Compound, Symmetry, System, Theory, Result
hexagonal ZnBe3CuSc, P-6m2, (11-21) surface plane, r2SCAN meta-GGA, electron work function 4.38 eV
monoclinic CaSnP2O8, C2/m, -, an estimate of Ce³⁺'s light (r2SCAN+U ΔSCF and a learned potential's force constants), estimated Ce³⁺ Stokes shift 0.16 eV; predicted full width at half maximum of each of the two Ce³⁺ emission sub-bands at 300 K 163 meV
cubic PbC2O6, Pa-3, He at an interstitial site (He_i), r2SCAN meta-GGA, single-atom helium binding energy in the host -0.07 eV; volume occupied by a single inserted He atom 0.8 Å^3; change in total magnetization of the cell upon insertion of one He atom 0.00 μB
cubic Cu4MgLu, F-43m, -, r2SCAN meta-GGA, density 8.45 g/cm³; decomposition energy (negative if stable) -33 meV per atom; cohesive energy per atom 3.84 eV/atom; total density of states (TDOS) at E_F 0.41 per eV per atom